Simulation summary

1. Mo2VReS8 (Pmm2, No. 25), (010)-plane biaxial strain: +2%: LDA density of electronic states g(E) within roughly 0.4 eV on either side of the Fermi level 0.358 states/eV per atom, strain energy 9.329 meV atom⁻¹, mean in-plane normal stress in the tension-positive convention 4.639 GPa
2. VW2NbS8 (Pmm2, No. 25), (010) plane strained biaxially by +1.6%, remaining dimensions unchanged: PBE+D3(BJ) density of electronic states g(E) within roughly 0.4 eV on either side of the Fermi level 0.293 states/eV per atom, spin polarisation of the electronic states near the Fermi level -18.66 %, max. atomic spin moment ms 0.787 μ_B, strain energy 7.195 meV atom⁻¹, mean in-plane normal stress in the tension-positive convention 4.022 GPa
3. InB2As3 (P-6m2, No. 187), at 2 GPa: LDA density of electronic states g(E) within roughly 0.4 eV on either side of the Fermi level 0.295 states/eV per atom
4. Cd5HgTe6 (C2/m), at 1 GPa: GGA-PBE (remark: doubtful) density of electronic states g(E) within roughly 0.4 eV on either side of the Fermi level 0.243 states/eV per atom
5. Ta4BC (P4/nbm): GGA-PBEsol density of electronic states g(E) within roughly 0.4 eV on either side of the Fermi level 0.430 states/eV per atom, energy relative to the ordered I422 structure -5.890 meV atom⁻¹
6. Mg14AlBi (P-6m2, No. 187): SCAN density of electronic states g(E) within roughly 0.4 eV on either side of the Fermi level 0.395 states/eV per atom
7. V5B2Si (I4/mcm, No. 140), (100)-plane biaxial strain: -1.6%: LDA density of electronic states g(E) within roughly 0.4 eV on either side of the Fermi level 0.486 states/eV per atom
8. AuInSn (Amm2, No. 38): WC density of electronic states g(E) within roughly 0.4 eV on either side of the Fermi level 0.390 states/eV per atom